Calculated properties

formula; space group; theory; remark; calculated energy band gap [eV]
KLiSi₂; I4̄2d; HSE; -; 1.79
MgZr₂N; P6₃/mmc; r²SCAN+rVV10; -; 0.00
Ba₂La₂As₃; I2₁3; r²SCAN; -; 0.00
silver pertechnetate; I4̄2m; an optimally tuned hybrid with spin-orbit coupling; -; 3.26
NdCuW₂O₈; P1̄; HSE; 4f levels left out; 2.65
Li₂ZnO₂; Pna2₁; HSE; -; 3.92
CsK2Bi; P63mc; HSE; -; 0.46
LiAlTe₃; Cc; HSE; -; 1.67
Ca4Mg4Fe3H22; P-43m; an optimally tuned hybrid; -; 3.07
CsCuI₂; I4̄2d; r²SCAN; -; 1.99
ZrMnFeIr₅; I4mm; r²SCAN; -; 0.00
CsTlAl₂O₄; Pmc2₁; r²SCAN; -; 3.14